First-principles data

When trigonal InGa5N4As2 (space group P3m1) is calculated with r²SCAN, the ρ is 5.955 g/cm³, the average nearest-neighbor distance ⟨d_NN⟩ is 2.049 angstrom, the a-axis lattice constant is 3.258 angstrom, the c is 20.31 angstrom and the average In-site bond length (first coordination sphere) is 2.331 angstrom.
When hexagonal TaMo3S8 (space group P-6m2) is calculated with GFN1-xTB (tight binding) (remark: doubtful: it relaxed to a cell whose proportions differ from the given one's by over 8%), the N(E) within ~0.4 eV of E_F is 0.215 states/eV per atom.